{"formula": "tetragonal LaYN2", "sg": "P4/nmm, No. 129", "case": "superlattice period 4 + 4", "xc": "PBEsol", "near-Fermi-level density of states (DOS, window half-width ≈ 0.4 eV) [states/eV per atom]": 0.106}